DFT results

gas-phase reaction CF4 → CF3 + F by ωB97M-V//PBE0-D3(BJ) => 298 K enthalpy of reaction 544.7 kJ/mol
amorphous In-Ga-Zn-O (In:Ga:Zn = 2:2:1), O atom (bonded to 2 In, 1 Ga and 1 Zn at 1.83 to 2.47 Å), pristine, quenched model 8 by r2SCAN with semicore states (remark: such values missed their lab check; a learned potential made the glass) => ¹⁷O quadrupole coupling C_Q (eQV_zz/h) 4.12 MHz
the reaction Ir(EtCp)* + H* → Ir* + EtCpH* on Al/Ir-terminated IrAl(110), EtCpH: 1-ethylcyclopentadiene by r2SCAN+rVV10//rev-vdW-DF2 (remark: the same calculation in rev-vdW-DF2 missed its lab check; a much lower path may exist; DFT didn't follow the whole path) => energy barrier measured from the isolated adsorbed reactants 2.30 eV
Ru(tmm)(CO)3 adsorbed on Ru(0001) precovered with 7.5 H per nm², 1.59 nm² cell, tmm: trimethylenemethane by optB88-vdW//rev-vdW-DF2 (remark: the same calculation in rev-vdW-DF2 missed its lab check on clean surfaces; an adsorbed state may be short-lived) => energy of adsorption (negative = exothermic) -2.93 eV, adsorption energy difference from the bare surface (positive if weaker) 0.28 eV
hydroxylated monoclinic HfO2(-111), with 2.3 terminal OH and 2.3 bridging OH per nm², band of the bend of OH bonded to two Hf (one mode per cell) at the reacting site after the step OH* + CF3COOH → O2CCF3* + H2O, 1.3 nm² cell by rev-vdW-DF2 (remark: not checked against measurements; the product may have lower forms) => integrated IR absorption intensity per cell, polarised along the surface normal 4.2 km/mol
one iridium atom incorporated on the silicon sublattice of NiSi at 4.9 Å below the Ni/Si-terminated (111) face, axes chosen so that b < a < c by r2SCAN+rVV10 on rescaled rev-vdW-DF2 geometries (remark: the same calculation in rev-vdW-DF2 missed its lab check on pure metals) => E<sub>f</sub>(Ir_Si) with respect to solid Ir and Si 2.17 eV
adsorbed SiF<sub>4</sub> on rutile TiO<sub>2</sub>(110) after chlorination to 2.6 terminal plus 2.6 bridging Cl per nm², coverage 0.87 per nm², reacted: split into SiF3 (on O) and F (on Ti), 1 Si-F bond opened by rev-vdW-DF2//r2SCAN+rVV10 (remark: not checked against measurements; depends on the slab's thickness; other products may be lower) => ΔE<sub>ads</sub>, reactive, from the gas phase (exothermic < 0) -0.54 eV
the reaction 7 TiSi(s) + SiH3N(CH3)2(g) → 4 TiSi2(s) + 2 TiC(s) + TiN(s) + 9/2 H2(g) by optB88-vdW//rev-vdW-DF2 (remark: not checked against measurements) => reaction energy without zero-point or thermal corrections -2.13 eV, reaction free energy at 200 °C with each gas at 1 bar -4.67 eV, reaction free energy at 300 °C with each gas at 1 bar -5.04 eV, reaction free energy at 400 °C with each gas at 1 bar -5.42 eV
gas-phase dissociative electron attachment e⁻ + GaMe2(SiH3) → GaMe(SiH3) + CH3⁻ by CCSD(T)//ωB97X-D3(BJ) (remark: not checked against measurements) => 0 K thermochemical limit for the reaction 3.11 eV
elementary step AlH<sub>3</sub>(N(CH<sub>3</sub>)<sub>3</sub>)* → AlH<sub>2</sub>(N(CH<sub>3</sub>)<sub>3</sub>)* + H* over the Al-terminated RuAl(100) slab by harmonic transition-state theory on RPBE//rev-vdW-DF2 => base-10 logarithm of the forward reaction rate constant in s⁻¹ at 200 °C 5.0, base-10 logarithm of the forward reaction rate constant in s⁻¹ at 300 °C 6.5, base-10 logarithm of the forward reaction rate constant in s⁻¹ at 400 °C 7.5, base-10 logarithm of the per-site reverse rate constant in s⁻¹ at 300 °C and unit coverages 10.9, log10 of the fraction of gas-phase collisions with the surface that lead to reaction at 300 °C -1.2
H<sub>2</sub>O* + Br* → HBr* + OH* over Mo(110) at an Br precoverage of 6.2 per nm², A = 1.12 nm² by harmonic transition-state theory on r2SCAN+rVV10//rev-vdW-DF2 (remark: the same calculation in rev-vdW-DF2 missed its lab check on clean surfaces' barriers; the barrier may be too high, as the path starts above the reactants' lowest state; the saddle is mainly another motion than the bond's breaking) => log10 of the forward reaction rate per site in s⁻¹ at unit coverages and 200 °C -5.8, log10 of the forward reaction rate per site in s⁻¹ at unit coverages and 300 °C -2.8, log10 of the forward reaction rate per site in s⁻¹ at unit coverages and 400 °C -0.7, base-10 logarithm of the per-site reverse rate constant in s⁻¹ at 300 °C and unit coverages 6.4
amorphous SiO2 with 4.1 OH per nm², reaction [C4H6O2]H* + RuO4 → [C4H6O2]ORuO2(OH)* at a full inhibitor layer of butanoic acid (bound by nPrCOOH + OH* → C4H7O2* + H2O; 3.4 per nm²), less one molecule per cell,, 1.45 nm² cell by r2SCAN+rVV10 (remark: one patch of a glass that a learned potential made; the slab has a lower form) => length of the reacting H–O bond in the transition-state structure 1.12 Å, length of the reacting C–O bond in the transition-state structure 2.61 Å, length of the reacting C–H bond in the transition-state structure 1.48 Å
HCHO adsorbed on Si-terminated Mo3Si(110) by optB88-vdW//rev-vdW-DF2 (remark: the same calculation in rev-vdW-DF2 missed its lab check) => energy of adsorption (negative = exothermic) -1.31 eV, formation energy (gas-phase references: CH<sub>4</sub>, H<sub>2</sub>O, H<sub>2</sub>) 0.96 eV
clean TiN(100) surface, reaction Et2S2 → C2H5S* + C2H5S* (Et2S2 = diethyl disulfide), in-plane cell area 1.16 nm², pressure of the gas 10 Pa by transition-state theory on r2SCAN+rVV10 (remark: this method missed its lab check on sticking probabilities; an upper limit; no saddle was found) => log10 of the reaction probability at 250 °C 0.0
Pca2_1 Hf<sub>0.5</sub>Zr<sub>0.5</sub>O<sub>2</sub> (101) slab in vacuum (8 cation layers), clean slab, polar axis along c, alternating Hf/Zr layers, in-plane lattice constants optimized, areas and face polarity labels taken from the as-cut slab by r2SCAN+rVV10 (remark: not checked against measurements) => ΔE<sub>bulk</sub> of the parent phase relative to the m-phase (P21/c) 38.7 meV per cation
zinc-blende gallium phosphide, Al<sub>i</sub> migration, path: the lowest for long-range travel, charge +3 by r2SCAN meta-GGA (remark: not checked against measurements) => lowest eigenvalue of the saddle-point elastic dipole tensor relative to the orientation-averaged ground state (positive for lattice expansion) -1.1 eV, middle eigenvalue of ΔP = P<sub>saddle</sub> − ⟨P<sub>ground</sub> state⟩, with ⟨ ⟩ the average over orientations (positive for lattice expansion) 1.0 eV, maximum eigenvalue of the elastic dipole difference P<sub>saddle</sub> − ⟨P<sub>gs</sub>⟩, with ⟨ ⟩ the average over orientations (positive = expansive) 1.0 eV
reconstructed hydroxylated hexagonal La<sub>2</sub>O<sub>3</sub>(0001) with OH groups after adsorption of 1.7 HCl/nm², cell area 1.20 nm² by r2SCAN+rVV10 (remark: a rebuilt layer, which a real surface needn't reach) => ⟨q<sub>Bader</sub>⟩ before modification, surface La sites taking up 1 added Cl 2.12 e, mean net atomic charge (Bader) after modification, surface La with 1 added Cl neighbours 2.16 e, starting mean length of the surviving La–O back bonds at surface La to which 1 added Cl will be bonded 2.497 Å, mean interatomic distance along intact La–O back bonds in the modified surface, for surface La binding 1 added Cl 2.505 Å
isolated Ba⁰–Lu⁰ atom pair, zero of energy at infinitely separated atoms, lowest electronic state obtained by scalar-relativistic MP2 (remark: not checked against measurements) => interaction energy ΔE<sub>int</sub> at 2.2 Å 3.299 eV, interaction energy ΔE<sub>int</sub> at 2.4 Å 1.578 eV, interaction energy ΔE<sub>int</sub> at 2.6 Å 1.172 eV
amorphous In-Zn oxide (In:Zn = 2:1), O vacancy (charge +1; the missing O was bonded to 3 In; nearest metals In at 1.5 Å, In at 1.9 Å, In at 3.4 Å, Zn at 3.5 Å and In at 3.5 Å) by HSE06 on r2SCAN geometries (remark: not checked against measurements; a learned potential made the glass; it may ionize in a larger cell; this form is never the stable one in HSE06) => standard deviation σ of the entire In, Ga and H hyperfine pattern in ESR 271.4 mT, standard deviation σ of the entire In, Ga and H hyperfine pattern in ESR after removing the nucleus with the largest contribution 99.8 mT, spin participation ratio (as a fraction of a cell of about 170 atoms) 0.052
amorphous InGaZnO4 (cooled at 3 K/ps), Zn atom (bonded to 4 O and 1 H; to 4 O without the defect; 1.85 Å from the defect) at an O vacancy holding two H (charge 0; as two H on metals; the missing O was bonded to 3 Ga; nearest metals Ga at 1.6 Å, Ga at 2.1 Å, Ga at 2.8 Å, Ga at 2.9 Å and Zn at 3.3 Å) by HSE06 on r2SCAN geometries (remark: such values missed their lab check; a learned potential made the glass; includes a lasting rearrangement of the glass; the sign means little, as η is near 1) => zinc-67 quadrupolar coupling C_Q -14.6 MHz
pristine α-Al<sub>2</sub>O<sub>3</sub>(0001), ordered monolayer of the amine C12H27N (R-NH2 → RNH2*, R = dodecyl), coverage 3.41 molecules nm⁻², 2 per surface cell by optB88-vdW on rev-vdW-DF2 geometries (remark: this kind of calculation missed its lab check; such changes were mostly too negative) => change in work function after coating, taken as the vacuum-level step with band bending neglected -2.35 eV
Ag (silver) (No. 225), (7 7 -1)-oriented surface, unreconstructed (110) vicinal by LDA on rescaled PBEsol geometries (remark: not checked against measurements) => workfunction 4.58 eV
H-covered InP(001), 2×2 reconstructed, neutral Zn atom on In's site, 1 H/dimer, cell area 1.39 nm² by HSE06-D3(BJ)//r2SCAN+rVV10 (remark: r2SCAN+rVV10 missed its lab check; a carrier lies partly on the slab's underside; its electronic state is in doubt) => segregation energy from the tenth atomic layer to the second atomic layer (negative if favourable) -0.16 eV, segregation energy from the tenth atomic layer to the fourth atomic layer (negative if favourable) -0.18 eV, segregation energy from the tenth atomic layer to the sixth atomic layer (negative if favourable) -0.04 eV, segregation energy from the tenth atomic layer to the eighth atomic layer (negative if favourable) -0.03 eV
antiparallel bilayer of WS2 in AbA CbC stacking, registry given bottom first, anions in caps by rev-vdW-DF2 with spin-orbit coupling (remark: not checked against measurements) => calculated electronic band gap 1.40 eV